DFT results

We ran r2SCAN ΔSCF on r2SCAN+rVV10 geometries on a surface Zn atom (bonded to 3 O and F; 1.3 Å below the surface's top heavy atom; one of 6 alike) of fluorinated wurtzite ZnO(0001), with 5.6 bridging F per nm² (remark: its lab check passed, but had no case like this; the slab has an unscreened polarization field) and found that its final-state contribution to the Zn 2p3/2 core-level shift relative to the substrate peak is 0.30 eV.